Computed values

Crystal	Case	Method	Remark	¹⁷O quadrupole coupling constant (C_Q) [MHz]	Asymmetry parameter η of the electric field gradient tensor
amorphous phase of InGaZnO<sub>4</sub> (3 K/ps quench)	O atom (bonded to 1 In and 2 Ga; 2.85 Å from the defect) at an O vacancy (charge 0; the missing O was bonded to 2 In, 1 Ga and 1 Zn; nearest metals Zn at 1.5 Å, In at 1.9 Å, Ga at 2.1 Å, In at 3.0 Å and Ga at 3.6 Å)	r2SCAN	such values missed their lab check; a learned potential made the glass; includes a lasting rearrangement of the glass	4.31	0.32